First-principles data

Within harmonic transition-state theory on rev-vdW-DF2, the reaction Ru(cymene)(chd)* → Ru(chd)* + cymene* on Ru(10-15) precovered with 5.9 CO per nm² (1.69 nm² cell, chd: 1,3-cyclohexadiene, cymene: p-cymene) (remark: this method missed its lab check on clean surfaces' barriers; the barrier may be too high, as the path starts above the reactants' lowest state; any barrier to entering the layer is left out; only an estimate, as no saddle converged; may be too fast, as any rise to the separated fragments isn't counted) is found to have a log10 of the reactive sticking probability at 300 °C, assuming no blocking by the layer of 0.0.

Within harmonic transition-state theory on r2SCAN+rVV10//rev-vdW-DF2, the dissociation of adsorbed MoOCl4 into adsorbed MoOCl3 and Cl on Al-precovered Mo(110) (14.3 Al atoms per nm²) (1.12 nm² cell) (remark: the same calculation in rev-vdW-DF2 missed its lab check on clean surfaces' barriers; may be too fast, as any rise to the separated fragments isn't counted) is found to have a log10 of the reaction probability per gas-surface collision at 300 °C of 0.0.